Computed values

r²SCAN with HSE06 band edges gives a film of Ta3Sb on 6H-SiC(000-1) (remark: this method failed its lab check) a Schottky barrier Φn of 1.42 eV and a Schottky barrier Φp of 1.49 eV.